β-Si$_3$N$_4$(0001) (6.0 NH$_2$/nm², 6.0 NH/nm²), surface N atom (bonded to 2 H and Si, and to Hf of the adsorbate; donating 2 H bonds to N; level with the adsorbate-free surface's top heavy atom) beside intact adsorbed HfI4, coverage 0.67 × 10¹⁴ cm⁻² by r2SCAN on r2SCAN+rVV10 geometries -> ground-state Bader charge of N -1.69 e, net Bader charge of the core-ionized nitrogen atom, core-hole charge included -1.49 e